Computed values

clean α-Al2O3(0001), surface Al atom (bonded to 3 O, and to F of the adsorbate; 0.2 Å above the adsorbate-free surface's top heavy atom) beside intact adsorbed CF4, coverage 0.73 per nm² by HSE06 ΔSCF on r2SCAN+rVV10 geometries (remark: its lab check passed, but had no case like this) → Al 2p3/2 CLS relative to the substrate component 0.48 eV
SiO2 with an amorphous structure, one triplet O2 molecule, at one cell's lowest site, centred 3.11 Å from the nearest atom of the undisturbed glass, closest contact O to O 3.08 Å by PBE0-D3(BJ) on r2SCAN+rVV10 geometries (remark: not checked against measurements; a learned potential made the glass; the search can miss sites where the gas takes an electron or reacts) → solution energy E_sol (gas-phase reference, negative = bound) -0.22 eV
glassy In2O3, O atom (neighbours In at 2.10 Å (which has 5 O), In at 2.21 Å (6 O), In at 2.21 Å (6 O); 2.48 Å from the defect) at an O vacancy (charge +2; the missing O was bonded to 3 In; nearest metals In at 2.5 Å, In at 2.7 Å, In at 2.8 Å, In at 2.9 Å and In at 3.6 Å) by HSE06 ΔSCF on r2SCAN geometries (remark: not checked against measurements; a learned potential made the glass; without the cell's charged background, about 0.2 eV higher per unit of positive charge) → oxygen 1s core-level binding energy minus its mean value in the film without defects -0.57 eV
pristine NiAl(110), Cl atom (bonded to Al and 2 Ni of the surface) of reacted SnCl4 (split into Cl3Sn (on Al and Ni) and Cl (on Al and Ni)), coverage 1.08 per nm² by RPBE ΔSCF on r2SCAN+rVV10 geometries (remark: not checked against measurements; other products may be lower) → ΔE_B(Cl 2p3/2) relative to Sn-bonded Cl in SnCl4 gas with the surface's pre-adsorption work function added -2.63 eV
loss of one O atom from adsorbed POF3 to the Ru(0001) surface, leaving PF3* and O* by harmonic transition-state theory on RPBE//rev-vdW-DF2 → log10 k_fwd (s⁻¹) at 200 °C 12.6, log10 k_fwd (s⁻¹) at 300 °C 12.7, log10 k_fwd (s⁻¹) at 400 °C 12.7, log10 of the backward rate constant in site⁻¹ s⁻¹ at 300 °C and unit coverages 2.1, log10 of the reaction probability per incident gas molecule at 300 °C -4.2
Rh (elemental rhodium) (Fm-3m), migration of a substitutional Ag impurity atom into a neighboring V_Rh, 2.69 Å jump with fractional vector 0, 0.5, 0.5 by RPBE (remark: not checked against measurements) → forward hop barrier 0.86 eV
amorphous HfO2 with 6.7 OH per nm², H2O adsorbed on a full inhibitor layer of hexafluoroacetylacetone (enol) (bound by Hhfac + OH* → C5HO2F6* + H2O; 2.5 per nm²), 1.19 nm² cell by ωB97M-V//r2SCAN+rVV10 (remark: r2SCAN+rVV10 missed its lab check on layers' densities and losses; one patch of a glass that a learned potential made) → energy change on adsorption of the intact molecule (negative if bound) -0.86 eV
glassy InGaZnO4, In atom (bonded to 6 O; 3.87 Å from the defect) at an O vacancy holding one H (charge +1; as H on metal; the missing O was bonded to 1 Ga and 3 Zn; nearest metals Zn at 1.8 Å, Zn at 1.9 Å, Zn at 2.6 Å, Ga at 3.0 Å and In at 3.4 Å) by HSE06 on r2SCAN geometries (remark: such values missed their lab check, which had only other elements; a learned potential made the glass; the sign means little, as η is near 1) → ¹¹⁵In C_Q 176 MHz
gaseous GeH2(GeH3), name: (germyl)dihydridogermanium by binary-encounter-Bethe (BEB) theory on Hartree-Fock orbitals with an ωB97M-V threshold (remark: not checked against measurements) → electron-impact ionisation rate coefficient for Maxwellian electrons at kT = 2 eV 5.1e-16 m³/s, electron-impact ionisation rate coefficient for Maxwellian electrons at kT = 3 eV 3.3e-15 m³/s, electron-impact ionisation rate coefficient for Maxwellian electrons at kT = 5 eV 1.8e-14 m³/s, electron-impact ionisation rate coefficient for Maxwellian electrons at kT = 10 eV 8.1e-14 m³/s
OsAl (Pm-3m), Al-on-Os antisite defect by RPBE + dilute-defect thermodynamics with r2SCAN vibrations (remark: not checked against measurements; uses lower magnetic states in which it wasn't relaxed) → base-10 logarithm of the equilibrium number of defects per lattice site at 400 °C in the stoichiometric compound -6.6, log10 of the equilibrium defect concentration per lattice site at 400 °C with 0.2 at.% excess Al -2.7, log10 of the equilibrium defect concentration per lattice site at 400 °C with 0.2 at.% excess Os -10.6
In-Ga-O in the amorphous phase (In:Ga at. ratio 1:1), O atom (bonded to 2 In and 2 Ga; 2.58 Å from the defect) at an O vacancy holding one H (charge +1; as H on metal; the missing O was bonded to 1 In and 3 Ga; nearest metals Ga at 1.8 Å, In at 2.0 Å, Ga at 2.5 Å, Ga at 2.7 Å and Ga at 3.0 Å) by LAK on r2SCAN geometries (remark: such values missed their lab check; a learned potential made the glass) → NQCC C_Q for ¹⁷O -2.82 MHz
amorphous indium gallium oxide (In:Ga = 2:1) with self-trapped holes forming a peroxide defect of charge +2, on atoms within a few Å of an O site at the top of the valence band, originally bonded to In at 2.06 Å, In at 2.10 Å, In at 2.28 Å, Fermi level at the conduction band minimum, against the perfect film by HISS (remark: a learned potential made the glass; not checked against measurements, and a related check on crystals missed; one site in one model) → formation energy in charge state +2 3.56 eV
the Al vacancy on Al/Cu-terminated C2/m CuAl(20-1), ideal cut, cell with β = 125° by r2SCAN + transition-state theory with r2SCAN vibrations (remark: this method missed its lab check on pure metals' adatoms; a lower form of the defect may exist; another, rearranged cut of this plane is lower; this ideal face wouldn't be stable in equilibrium) → lg D_defect (D in cm²/s, 300 °C, along [0-10]) -10.0, log₁₀ δD (surface mass transport, cm³/s, 100 °C, along [0-10], stoichiometric) -35.8, log₁₀ δD (surface mass transport, cm³/s, 300 °C, along [0-10], stoichiometric) -26.6, log₁₀ δD (surface mass transport, cm³/s, 400 °C, along [0-10], stoichiometric) -24.0
TiSi2 (titanium disilicide) (Cmcm), isolated 0.9 nm thick (010) slab, 6 atomic layers, both faces Si-terminated and cut 1.99 Å above the next Ti layer by RPBE on rescaled r2SCAN geometries (remark: this method missed its lab check on elements' work functions) → work function 5.05 eV
In-Ga-O in the amorphous phase (In:Ga at. ratio 3:1), O atom (bonded to 3 In and 1 Ga; 2.80 Å from the defect) at an O vacancy holding one H (charge -1; as H on metal; the missing O was bonded to 1 In and 2 Ga; nearest metals Ga at 1.7 Å, Ga at 1.9 Å, In at 2.0 Å, In at 3.2 Å and Ga at 3.2 Å) by HSE06 on r2SCAN geometries (remark: such values missed their lab check; a learned potential made the glass; it may ionize in a larger cell; metals trap two of the electrons, and in HSE06 such forms are almost never as stable as charge +1) → NQCC C_Q for ¹⁷O -1.61 MHz
diamond cubic Si (Fd-3m), In on Si's site next to a vacancy of Si, net spin 1 μB at charge 0 and 2 μB at charge -1 by HSE06 (remark: it has rearranged away from the named sites; the spin is unsure; other motions may carry the capture; such barriers missed their lab check, and real ones can be far lower) → Marcus-theory energy barrier to hole capture, initial charge -1 2.25 eV
pristine TiN(100), surface Ti atom (bonded to 5 N, and to Si of the adsorbate; level with the adsorbate-free surface's top heavy atom) beside reacted SiH2Cl2 (split into ClH2Si (on Ti) and Cl (on Ti)), coverage 0.86 per nm² by RPBE ΔSCF on r2SCAN+rVV10 geometries (remark: its lab check passed, but had no case like this; its calibration, in a metal, may not carry over; other products may be lower) → Ti 2p3/2 core-electron binding energy (CEBE) from E_F on a scale anchored to one measured line 454.77 eV
gaseous HfCpF2⁻, singlet, anion of: (cyclopentadienyl)difluorohafnium by ωB97X-D3(BJ) → charge on the Hf atom from Hirshfeld population analysis (HPA) 0.15 e, Hirshfeld charge on the Cp ligand -0.46 e, partial charge per F atom (Hirshfeld) -0.34 e
c-[CH(O)CH2CH2CHCHCH2CH2CH]* + O* → c-[C(O)CH2CH2CHCHCH2CH2CH]* + OH* on Cu(111) by r2SCAN+rVV10//rev-vdW-DF2 (remark: not checked against measurements) → energy change of the surface reaction, each species adsorbed on its own -0.91 eV
the gas-phase dissociation PtOCl2⁻ → PtCl2⁻ + O by ωB97M-V//ωB97X-D3(BJ) (remark: not checked against measurements) → dissociation energy (T = 0 K) 2.61 eV
perovskite SrHfO3 with 1 Mg for Hf and 2 La for Sr in 8 formula units, lowest arrangement found, stress-free, space group P1, pseudocubic axes a ≤ b ≤ c, single domain at 0 K and fixed strain by PBEsol (remark: not checked against measurements) → ε_r along a between E = −1 and +1 MV/cm 29.1, induced polarization along the a axis at 1 MV/cm for the stiffer field polarity 2.49 μC cm⁻², energy storage density at 1 MV/cm along the a axis, in the stiffer sense 1.24 J/cm³, field-induced polarization along a at 1 MV/cm (softer sense) 2.49 μC cm⁻², energy stored per unit volume at 1 MV/cm along a, in the more easily polarised sense 1.25 J/cm³
gaseous SiFCl3⁻, doublet, anion of: trichlorofluorosilane by ωB97X-D3(BJ) → largest Cl–Si–F bond angle 103 °
amorphous In-Ga-Zn-O (In:Ga:Zn = 3:2:1), O atom (bonded to 2 In and 1 Ga; to 3 In and 1 Ga without the defect; 2.65 Å from the defect) at an O vacancy (charge +2; the missing O was bonded to 3 In and 1 Ga; nearest metals Ga at 2.1 Å, In at 2.3 Å, In at 2.4 Å, In at 2.8 Å and Zn at 2.9 Å) by r2SCAN (remark: not checked against measurements; a learned potential made the glass; includes a lasting rearrangement of the glass; without the cell's charged background, about 0.2 eV higher per unit of positive charge; with the core hole its sign may differ) → initial-state contribution to the O 1s binding energy shift from the average over O atoms in the defect-free film 0.08 eV, initial-state chemical shift of the O 1s XPS binding energy from the same atom's defect-free value -0.23 eV
p(2×2)-O/Ir(111) (0.25 ML, fcc hollow), surface O atom (bonded to Ir, and to C of the adsorbate; 0.7 Å above the adsorbate-free surface's top heavy atom) beside reacted Mo(CO)6 (split into C5MoO5 (on Ir and O) and CO (on Ir)), coverage 0.98 per nm² by RPBE ΔSCF on r2SCAN+rVV10 geometries (remark: its lab check passed, but had no case like this; other products may be lower) → O 1s core-electron binding energy (CEBE) from E_F on a scale anchored to one measured line 530.80 eV